Calculated properties

* Cr(BF₄)₂ (space group C2/c, no. 15), (111̄) surface, terminated by F over B: r2SCAN+U mean of the two principal surface stresses (tension positive) 0.3 N/m
* Ti₃SnO₈ (space group Immm, no. 71), (010) surface, terminated by 2 O over Ti₃SnO₄: DFT-r2SCAN mean of the two principal surface stresses (tension positive) 1.1 N/m
* GaVO₃ (space group P6₃/mmc, no. 194), (0001) surface, terminated by a half layer of GaO over O: r2SCAN+U mean of the two principal surface stresses (tension positive) 5.5 N/m
* Bi₂O₂(SO₄) (space group C2/c, no. 15), (201̄) surface, terminated by O over 2 O: DFT-r2SCAN mean of the two principal surface stresses (tension positive) 0.9 N/m
* MnRhGe (space group Ima2, no. 46), (110) surface, terminated by a half layer of Rh over Mn: DFT-r2SCAN mean of the two principal surface stresses (tension positive) 0.0 N/m
* Ir₃Ge₇ (space group Im3̄m, no. 229), (100) surface, terminated by a half layer of Ge over IrGe₄: DFT-r2SCAN mean of the two principal surface stresses (tension positive) 0.0 N/m
* Cu3Au-type TiPt₃, (110) surface, terminated by a half layer of Pt over TiPt: DFT-r2SCAN mean of the two principal surface stresses (tension positive) 1.7 N/m
* beta-Ba₂TiO₄, (010) surface, terminated by a half layer of Ba₂O₂ over Ba, 2 O, Ti, O, O, Ti, 2 O, Ba and Ba₂O₂: DFT-r2SCAN mean of the two principal surface stresses (tension positive) 0.5 N/m
* FeNi₃ (space group C2/m, no. 12), (201̄) surface, terminated by a half layer of Fe over Ni: DFT-r2SCAN mean of the two principal surface stresses (tension positive) 1.9 N/m
* ZrTiAs (space group I4/mmm), (101) surface, ending in half a plane of Ti over Zr: DFT-r2SCAN mean of the two principal surface stresses (tension positive) 2.0 N/m
* TiCuB (space group Cmcm, no. 63), (100) surface, terminated by TiCuB over TiCuB: DFT-r2SCAN mean of the two principal surface stresses (tension positive) 0.6 N/m
* DyAsTe (space group Pnma, no. 62), (102) surface, terminated by As over Te: DFT-r2SCAN (remark: 4f levels left out) mean of the two principal surface stresses (tension positive) 0.6 N/m
* Pd₄Sb (space group I4/m, no. 87), (121) surface, terminated by Pd₄Sb over Pd₄Sb: DFT-r2SCAN mean of the two principal surface stresses (tension positive) 2.4 N/m
* ZrPtGa (space group P6̄2c, no. 190), (101̄0) surface, terminated by Zr over Zr and 2 Pt: DFT-r2SCAN mean of the two principal surface stresses (tension positive) 1.8 N/m
* Bi2O2Se (space group I4/mmm), (101) surface, ending in Bi over O: DFT-r2SCAN mean of the two principal surface stresses (tension positive) 0.5 N/m
* CaGa (space group Cmcm, no. 63), (010) surface, terminated by Ca over Ga: DFT-r2SCAN mean of the two principal surface stresses (tension positive) 0.9 N/m
* Pd2Al (space group Pnma), (100) surface, ending in Pd over Pd: DFT-r2SCAN mean of the two principal surface stresses (tension positive) 0.8 N/m
* TlYbS₂ (space group R3̄m, no. 166), (0001) surface, terminated by a half layer of Tl over S: DFT-r2SCAN mean of the two principal surface stresses (tension positive) 0.3 N/m
* orthorhombic PtSi, (011) surface, terminated by Si over Pt: DFT-r2SCAN mean of the two principal surface stresses (tension positive) 1.7 N/m
* SrRu₂Ge₂ (space group I4/mmm, no. 139), (101) surface, terminated by a half layer of Sr over Ru: DFT-r2SCAN mean of the two principal surface stresses (tension positive) 1.1 N/m
* BaPd2Sb2 (space group I4/mmm), (103) surface, ending in Pd over Sb: r2SCAN+rVV10 mean of the two principal surface stresses (tension positive) 0.1 N/m
* Sc₃MgRu₂ (space group P4/mmm, no. 123), (100) surface, terminated by a half layer of Sc over MgRu₂: DFT-r2SCAN mean of the two principal surface stresses (tension positive) 0.7 N/m
* rock-salt HfC, (111) surface, terminated by a half layer of Hf over C: DFT-r2SCAN mean of the two principal surface stresses (tension positive) -1.0 N/m
* CoAs2 (space group Pnnm), (001) surface, ending in CoAs2 over CoAs2: DFT-r2SCAN mean of the two principal surface stresses (tension positive) -0.3 N/m
* TbCu4Au (space group F-43m), (100) surface, ending in half a plane of Au over 2 Cu: DFT-r2SCAN mean of the two principal surface stresses (tension positive) 0.8 N/m
* RuSi (space group C2/m, no. 12), (001) surface, terminated by Si over Ru: DFT-r2SCAN mean of the two principal surface stresses (tension positive) 2.6 N/m
* MnFe₄B₂P (space group I4/mcm, no. 140), (001) surface, terminated by a half layer of P over 2 Fe: DFT-r2SCAN mean of the two principal surface stresses (tension positive) 1.6 N/m
* ZrOs₂ (space group P6₃/mmc, no. 194), (101̄0) surface, terminated by Zr₂Os over 2 Os: DFT-r2SCAN mean of the two principal surface stresses (tension positive) 3.4 N/m
* SrYCuSe₂S (space group Cmcm, no. 63), (130) surface, terminated by Cu over SrS: DFT-r2SCAN mean of the two principal surface stresses (tension positive) 0.8 N/m
* Ba₃W₂O₉ (space group R3̄c, no. 167), (011̄2) surface, terminated by O over BaO: DFT-r2SCAN mean of the two principal surface stresses (tension positive) 1.3 N/m
* Y₃RhSi₂ (space group Pnma, no. 62), (100) surface, terminated by Si over Y: DFT-r2SCAN mean of the two principal surface stresses (tension positive) 0.8 N/m
* AuCu3-type ScIn₃, (110) surface, terminated by a half layer of In over ScIn: DFT-r2SCAN mean of the two principal surface stresses (tension positive) 1.5 N/m